With scalar-relativistic r2SCAN, we obtain for a free pair of neutral silicon and calcium atoms (lowest-energy state found, with respect to the isolated atoms) (remark: not checked against measurements) an interaction energy (1 Å apart) of 80.08 eV, an interaction energy (1.1 Å apart) of 51.48 eV, an interaction energy (1.2 Å apart) of 33.18 eV, an interaction energy (1.3 Å apart) of 21.59 eV, an interaction energy (1.4 Å apart) of 14.21 eV and an interaction energy (1.5 Å apart) of 9.455 eV.

With rev-vdW-DF2//r2SCAN+rVV10, we obtain for the reaction HfCp(NMe2)3 → C11H22HfN3* + H* (by C-H scission; HfCp(NMe2)3 = (cyclopentadienyl)tris(dimethylamido)hafnium) at a full inhibitor layer of diethyl sulfide (bound by Et2S → C4H9S* + ½ H2; 2.7 per nm²), less one molecule per cell, on clean Cu(111) surface (simulation cell cross-section 1.48 nm²) (remark: not checked against measurements) a reaction energy (from the separated reactants to the adsorbed products) of -0.03 eV.

With GGA-PBEsol, we obtain for polar orthorhombic (Pca21) ZrO2 with Ba on 3.12% of the cation sites and compensating vacancies on 1.56% of the O sites ((111) film at -1% biaxial strain, one quasi-random Zr31BaO63 cell, single domain, axis 1 the long one and 3 along the polarization as counted from fluorite) (remark: not checked against measurements) a piezoelectric constant e33 of -1.83 C/m², a piezoelectric constant e31 of -1.35 C/m², a piezoelectric constant e32 of -2.05 C/m², a piezoelectric constant e15 of -0.21 C/m² and a piezoelectric constant e24 of 0.70 C/m².

With r2SCAN with semicore states, we obtain for an O atom (bonded to 3 In and 1 Ga at 1.92 to 2.28 Å) in amorphous InGaZnO4 generated with a cooling rate of 3 K/ps (melt-quench model no. 8, without defects) (remark: such values missed their lab check; a learned potential made the glass) a quadrupole coupling C_Q of ¹⁷O of -1.67 MHz.

Calculations on gaseous Hf(NMe2)(NEtMe) (name: (dimethylamido)(ethylmethylamido)hafnium) with ωB97M-V//ωB97X-D3(BJ) (remark: not checked against measurements) yield an adiabatic electron affinity of 0.01 eV.

With r²SCAN, we obtain for an O atom (bonded to 2 In and 2 Zn; 3.01 Å from the defect) at interstitial H (charge -1; as H on metal; nearest metals Zn at 1.7 Å, In at 2.0 Å, Zn at 2.4 Å, Ga at 3.2 Å and In at 3.2 Å) in amorphous 4:2:3 indium-gallium-zinc oxide (remark: such values missed their lab check; a learned potential made the glass; usually not the lowest form at this charge) a quadrupole coupling C_Q of ¹⁷O of -0.63 MHz and a field-gradient asymmetry η of 0.52.

With DD-PBE0 on HSE06 geometries, we obtain for an oxygen–hafnium divacancy (Va_{O}–Va_{Hf}) in HfO2 (Pca21, No. 29) (charge -3, spin 1/2, on the O site with 3 Hf at a mean 2.10 Å, about C1 symmetry, nucleus: Hf with 7 O at 2.04 to 2.27 Å, 3.52 Å from the atom with the most spin) (remark: the electron may be partly the host's own) a net spin on the atom (in its Voronoi cell) of 0.010 electrons.

With r2SCAN + T-matrix and Boltzmann transport, we obtain for interstitial Na in zinc-blende GeSi (F-43m) (ordered model, charge +1, no free-carrier scattering) (remark: this method missed its lab check on dopants that give free carriers; the real, disordered material conducts heat much less well) a lattice thermal conductivity at 300 K (1e17 defects/cm³) of 128 W/(m K), a lattice thermal conductivity at 300 K (1e18 defects/cm³) of 127 W/(m K), a lattice thermal conductivity at 300 K (1e19 defects/cm³) of 119 W/(m K), a lattice thermal conductivity at 300 K (1e20 defects/cm³) of 85.8 W/(m K) and a lattice thermal conductivity at 300 K (1e21 defects/cm³) of 39.3 W/(m K).

Calculations on polar o-ZrO2 co-doped on the cation sublattice with Sc (12.5%) and Ta (12.5%) (zero stress, single Zr24Sc4Ta4O64 SQS, single domain, axis 1 ∥ long axis, axis 3 ∥ P (fluorite reference)) with r²SCAN (remark: not checked against measurements) yield a piezoelectric constant d33 of -1.9 pm/V, a piezoelectric constant d31 of -6.1 pm/V, a piezoelectric constant d32 of -2.7 pm/V, a piezoelectric constant d15 of -5.2 pm/V, a piezoelectric constant d24 of 8.2 pm/V and a piezoelectric constant d33,f of a clamped film (along c) of -4.17 pm/V.

With rev-vdW-DF2//r2SCAN+rVV10, we obtain for the reaction Ru(tmm)(CO)3 → Ru(tmm)(CO)2* + CO (Ru(tmm)(CO)3 = tricarbonyl(trimethylenemethane)ruthenium) at a full inhibitor layer of CF3COOH (bound by CF3COOH + OH* → C2O2F3* + H2O; 3.4 per nm²) on amorphous SiO2 with 4.1 OH per nm² (1.45 nm² cell) (remark: not checked against measurements; an unconfirmed saddle; one patch of a glass that a learned potential made; the slab has a lower form) a transition-state energy (relative to the separated reactants) of 1.82 eV, an activation barrier (from the adsorbed state) of 2.32 eV and a shift of the transition-state energy by the inhibitor (inhibited less uninhibited surface, each at its best site) of 0.73 eV.

Calculations on Sn impurity in WSi2 (I4/mmm, No. 139) (chemical-potential range limited by precipitation of the pure elements or by vacancies forming spontaneously, without other compounds as competing phases) with PBEsol on r2SCAN geometries (remark: the same calculation in r2SCAN missed its lab check; may not be converged with the cell's size; this route is in doubt) yield an equilibrium activation energy of diffusion by Si vacancies, from its most stable site (W-rich) of 2.03 eV and an equilibrium activation energy of diffusion by Si vacancies, from its most stable site (Si-rich) of 2.70 eV.

Calculations on the gas-phase reaction BH2F → BH + HF with PBE0-D3(BJ) yield a magnitude of the transition state's imaginary frequency of 373 cm-1, a B-H distance in the transition state (breaking bond) of 1.545 Å, a B-F distance in the transition state (breaking bond) of 2.029 Å and a F-H distance in the transition state (forming bond) of 1.021 Å.

With DLPNO-CCSD(T)/CBS//B3LYP-D4 plus ωB97M-V/SMD solvation, we obtain for the Si-O bond-breaking step in wet etching of low-k SiCOH (modeled by the Si(CH3)(OH)2-OSiH3 cluster) by HF in water (associative pathway, 3 additional explicit waters, etchant concentration 1 mol/L) (remark: this method missed its lab check) a Gibbs energy barrier at 25 °C (largest rise from the reactants or any minimum reached first) of 80.8 kJ/mol and a log10 of the Eyring rate per bond in s⁻¹ (25 °C, 1 mol/L of etchant) of -1.4.

Calculations on the dissociation of adsorbed AlH(N(CH3)2) into adsorbed AlH and adsorbed N(CH3)2 on Mo(110) with harmonic transition-state theory on optB88-vdW//rev-vdW-DF2 (remark: the same calculation in rev-vdW-DF2 missed its lab check on barriers; a bond is so stretched that an adsorbate may be little more than its pieces; the barrier may be far too high, as the path may not begin at the reactant's lowest pose) yield a log10 of the forward rate constant in s⁻¹ (200 °C) of 7.2, a log10 of the forward rate constant in s⁻¹ (300 °C) of 8.2 and a log10 of the forward rate constant in s⁻¹ (400 °C) of 9.0.

Calculations on the gas-phase dissociative ionization e⁻ + SiCpMe2 → SiCpMe⁺ + CH3 + 2 e⁻ with PBE0-D3(BJ)//ωB97X-D3(BJ) (remark: not checked against measurements) yield a thermochemical threshold energy at 0 K of 9.15 eV.

Calculations on the (32-52) twin boundary in MoP of WC structure type with RPBE (remark: not checked against measurements) yield a grain boundary energy of 1.513 J/m².

With r²SCAN, we obtain for cadmium-doped Hf0.5Zr0.5O2 in the polar Pca2_1 phase, Cd on 6.25% of cation sites with compensating V_O on 3.12% of O sites (zero stress, one Hf15Zr15Cd2O62 SQS supercell, coherent switching path through the t-phase) (remark: not checked against measurements) a switching barrier of 46.7 meV per formula unit, an energy of the reversed state relative to the start, with the dopants left in place of 29.5 meV per formula unit and a spontaneous polarization (half the charge switched along c) of 44.0 μC/cm².

With ωB97M-V//ωB97X-D3(BJ), we obtain for dissociative ionization of gas-phase CF3CHFCHF2 by electron impact to give CF3CHFCHF⁺ + F + 2e⁻ (parent molecule: 1,1,1,2,3,3-hexafluoropropane) a thermochemical threshold energy at 0 K of 13.90 eV.

With r2SCAN+rVV10, we obtain for Mn single atom + V_S(top) in free-standing 1T-ZrS2 monolayer (at the energy maximum along the penetration reaction coordinate) a height above the sheet's mid-plane of 0.99 Å, a Bader charge of Mn of 0.76 e, a shortest Mn-S distance of 2.33 Å, a shortest Mn-Zr distance of 2.80 Å and a deformation energy of the sheet of 2.18 eV.

Calculations on the CHCOH* fragmentation step giving COH* + CH* on an Ni(111) slab with optB88-vdW//rev-vdW-DF2 (remark: not checked against measurements) yield a reaction energy (each species adsorbed separately) of -0.04 eV.

With HISS, we obtain for an N vacancy near the interface of Si3N4 on the polar faces of GaN (6.0 Å into the GaN from interface 2, the N face, (000-1), of GaN against Si3N4, total charge +2, reaction: H in the N vacancy → the vacancy + H on a nearby anion) (remark: one path at one site in one model; the products have a lower arrangement; not checked against measurements) a reverse barrier of 1.38 eV and a reaction energy (final less initial state) of 1.25 eV.

Calculations on the gas-phase dissociation AlH2(OH2) → AlH(OH2) + H with B2GP-PLYP-D3(BJ)//ωB97X-D3(BJ) (remark: not checked against measurements; a structure keeps a stray imaginary mode) yield a bond dissociation energy at 0 K of 2.28 eV.

Calculations on phosphorus substituting for aluminum (P_{Al}) in α-Al2O3 (total magnetization (μB): 1 for q = -1, 0 for q = -2) with r²SCAN (remark: this method missed its lab check) yield a transition level above valence band (-1/-2) of 5.45 eV and a transition level below conduction band (-1/-2) of 1.70 eV.

Calculations on an In atom (bonded to 5 O; to 6 O without the defect; 2.57 Å from the defect) at interstitial H (charge -1; as a hydroxyl; nearest metals Zn at 2.2 Å, In at 2.4 Å, Zn at 2.5 Å, In at 2.6 Å and Zn at 2.6 Å) in amorphous ternary oxide containing indium and zinc in a mole ratio of 1 to 3 with r²SCAN (remark: not checked against measurements; a learned potential made the glass; it may ionize in a larger cell; metals trap two of the electrons, and in HSE06 such forms are almost never as stable as charge +1; includes a lasting rearrangement of the glass; without the cell's charged background, about 0.2 eV higher per unit of positive charge; with the core hole its sign may differ) yield an initial-state In 1s binding-energy shift (relative to its element's mean in the defect-free film) of 0.23 eV and an initial-state In 1s binding-energy shift (relative to the same atom without the defect) of 0.12 eV.

Calculations on AlCpCl2 adsorbed on Al-terminated Al3Ta(110) with RPBE//rev-vdW-DF2 (remark: the same calculation in rev-vdW-DF2 missed its lab check) yield an adsorption energy (negative if bound) of -1.14 eV and a formation energy (against Al(s), CH4(g), HCl(g) and H2(g)) of 3.29 eV.

With transition-state theory on r2SCAN+rVV10, we obtain for the reaction [CHO2]* + MoCl5 → Cl* + [CHO2]MoCl4 at a full inhibitor layer of HCOOH (bound by HCOOH + NH2* → CHO2* + NH3; 4.3 per nm²), less one molecule per cell, on amorphous Si3N4 with surface densities of 4.3 NH2 and 4.3 NH per nm² (at a gas pressure of 10 Pa, in a 1.16 nm² simulation cell) (remark: not checked against measurements; an unconfirmed saddle; its edge-sharing tetrahedra may be unusually reactive; one patch of a glass that a learned potential made; the separated products may be too high; the slab has a lower form; with estimated vibrations) a log10 of the net rate per site in s⁻¹, ignoring competing reactions (250 °C) of -5.7, a log10 of the net rate per site in s⁻¹, ignoring competing reactions (400 °C) of -4.6 and a log10 of the net rate per site in s⁻¹, ignoring competing reactions (550 °C) of -3.8.

With ωB97X-D3(BJ), we obtain for the bimolecular gas-phase insertion step SiH2 + CuI → Cu(SiH2I) a Cu-I distance (reacting bond in the first reactant) of 2.37 Å, a Cu-I Mayer bond order (reacting bond in the first reactant) of 1.04 and a Hirshfeld charge on the Cu in the first reactant of 0.36 e.

Calculations on gaseous InMe2(CH2tBu) (name: dimethyl(neopentyl)indium) with B2GP-PLYP-D3(BJ)//ωB97X-D3(BJ) (remark: not checked against measurements) yield a vertical ionization energy of 8.46 eV, an adiabatic ionization energy of 7.49 eV, an adiabatic electron affinity of 0.26 eV and an anion vertical detachment energy of 0.98 eV.

With RPBE//r2SCAN+rVV10, we obtain for the reaction InMe3 → C3H8In* + H* (by C-H scission, with the H going to the surface's N; InMe3 = trimethylindium) on bare TiN(100) (1.16 nm² cell) (remark: not checked against measurements) a reaction energy (from the separated reactants to the adsorbed products) of 1.50 eV.

Calculations on an O atom (bonded to C, and to Si of the surface) of intact adsorbed acetic acid on bare (010) surface of NiSi (space group Pnma, b < a and b < c) (θ = 0.89 nm⁻²) with r2SCAN on r2SCAN+rVV10 geometries (remark: the thin slab distorts; the surface is metastable, as it has a lower form; at best metastable, as a reacted form is lower) yield a Bader charge of O (ground state) of -1.40 e, a Bader charge of O (with the core hole, counting its charge) of -0.84 e and an adsorbate's gain of Bader electrons with the core hole (which overstates the charge transfer) of 0.43.

Calculations on [TaF4(OH)(H2O)](aq) + HF ⇌ [TaF5(H2O)2](aq) with DLPNO-CCSD(T)/CBS//B3LYP-D4 plus ωB97M-V/SMD solvation with no outer waters (remark: not checked against measurements, and ωB97M-V/SMD's mean absolute error on binding constants is 8.1 log units) yield a log10 of the equilibrium constant at 25 °C of -0.5.

With r²SCAN, we obtain for a single interstitial Cu atom in a-La2Hf2O7 (q = +1, ensemble mean over amorphous models, lowest-energy site in each) (remark: this method missed its lab check; a learned potential made the glass) a distance from Cu to its nearest atom of 1.88 Å.